{"compound": "Mg2Si2As3P", "space_group": "C2", "method": "r²SCANh", "formation energy [eV per atom]": -0.5}
{"compound": "Ag2Ga2TeSe3", "space_group": "C2", "system": "temperature: 600, bands: hse06, carriers: holes, doping: 19", "method": "strained cells' stresses (r²SCAN)", "longitudinal modulus, as AMSET was given it [GPa]": 77}
{"compound": "Mg3HgTe4", "space_group": "I-42m", "method": "r²SCAN+rVV10", "volume [Å³ per atom]": 34}
{"compound": "Cd3BeTe4 (cadmium beryllium telluride)", "space_group": "P-43m", "method": "DFT-r2SCAN", "lattice thermal conductivity along a at 300 K by the Boltzmann equation in r2SCAN [W/(m K)]": 4.71, "lattice thermal conductivity along b at 300 K by the Boltzmann equation in r2SCAN [W/(m K)]": 4.71, "lattice thermal conductivity along c at 300 K by the Boltzmann equation in r2SCAN [W/(m K)]": 4.71, "free path beyond which half of the heat is carried at 300 K by the Boltzmann equation in r2SCAN [nm]": 77.9, "mean lattice thermal conductivity with one isotope of each element at 300 K by the Boltzmann equation in r2SCAN [W/(m K)]": 4.82, "share of the heat-carrying phonons' scattering that is by four-phonon collisions at 300 K by the Boltzmann equation in r2SCAN [%]": 20.7}
{"compound": "CoPd2F9", "space_group": "P-3", "method": "DFT-r2SCAN", "formation energy [eV per atom]": -1.7}
{"compound": "(0001) Sc2GeCl2 surface", "space_group": "R-3m", "method": "r²SCAN+D4", "surface energy [J/m²]": 0.1}
{"compound": "GeTe2 (germanium ditelluride)", "space_group": "P-3m1", "measured": "GeTe2 (phase not stated): optical gap 0.81 eV (film, annealed at 160 °C, partly crystallised, Tauc plot)", "method": "r²SCAN+rVV10", "calculated band gap [eV]": 0.0}
{"compound": "calcite-type scandium orthoborate", "method": "PBEsol, with HSE06's band energies", "acoustic phonons' share of the electrons' resistance, to the nearest 5% [%]": 0.00, "momentum relaxation time of electrons [fs]": 17, "electron mobility from full matrix elements, along the best axis [cm²/(V s)]": 21, "size of the Seebeck coefficient with 10¹⁸ electrons per cm³, by that model [μV/K]": 580, "electrons' density-of-states mass on HSE06's bands [mₑ]": 2.95, "electron mobility in the basal plane, where the crystal is tetragonal, trigonal or hexagonal [cm²/(V s)]": 21}
{"compound": "InAsSe", "space_group": "C2/m", "system": "temperature: 300, grain: 20", "method": "r²SCAN+rVV10", "lattice thermal conductivity in its best direction at 300 K by the Boltzmann equation in r2SCAN [W/(m K)]": 8.20, "mean lattice thermal conductivity with one isotope of each element at 300 K by the Boltzmann equation in r2SCAN [W/(m K)]": 4.39, "share of the heat-carrying phonons' scattering that is by four-phonon collisions at 300 K by the Boltzmann equation in r2SCAN [%]": 10.3, "free path beyond which half of the heat is carried at 300 K by the Boltzmann equation in r2SCAN [nm]": 33.1, "lattice thermal conductivity along a at 300 K by the Boltzmann equation in r2SCAN [W/(m K)]": 3.79, "lattice thermal conductivity along b at 300 K by the Boltzmann equation in r2SCAN [W/(m K)]": 8.20}
{"compound": "cubic perovskite BaNbO3", "space_group": "Pm-3m", "method": "isotropic Eliashberg theory in r²SCAN", "superconducting temperature by isotropic Eliashberg theory [K]": 0.0}
{"compound": "TiPN3", "space_group": "C2/c", "method": "r²SCAN, harmonic", "lowest optical phonon at Γ (negative if imaginary) by r2SCAN [cm⁻¹]": -65, "highest phonon at Γ without the LO shift by r2SCAN [cm⁻¹]": 1022, "lowest phonon among the waves that double the cell (negative if imaginary) by r2SCAN [cm⁻¹]": -74, "most imaginary phonon (negative, or 0 if there is none) by r2SCAN [cm⁻¹]": -74, "top of the phonon spectrum by r2SCAN [cm⁻¹]": 1096}
{"compound": "SrZnGe2 (strontium zinc germanide)", "space_group": "Cmcm", "method": "DFT-r2SCAN", "density [g/cm³]": 5.60, "energy above competing phases [meV/atom]": 19, "cohesive energy [eV/atom]": 3.21, "states at Fermi level [per eV per atom]": 0.26}
{"compound": "BeTe", "space_group": "F-43m", "system": "carriers: electrons", "method": "a model fitted to full electron-phonon transport (PBEsol, on bands fitted to HSE06's)", "best power factor with electrons, as a mean over directions, by a model fitted to full matrix elements [μW/(cm K²)]": 38}
{"compound": "ternary skutterudite Ge3Ir2Se3", "space_group": "R-3", "measured": "IrGe1.5Se1.5 (alloy, skutterudite-type): density 8.89 g/cm³ (298 K, X-ray diffraction)", "method": "r²SCAN+rVV10", "density [g/cm³]": 8.82, "energy above competing phases [meV/atom]": -76, "cohesive energy [eV/atom]": 4.95}
{"compound": "HfCuGeAs", "space_group": "P4/nmm", "method": "DFT-r2SCAN", "formation energy [eV per atom]": -0.6}
{"compound": "Hf3GeC", "space_group": "Cmcm", "method": "Ziman's formula (on r²SCAN's electron-phonon coupling, with PBEsol's spin-orbit correction)", "rise of the phonon-limited resistivity with temperature at 300 K in r2SCAN, with any correction for spin-orbit coupling [% per K]": 0.379}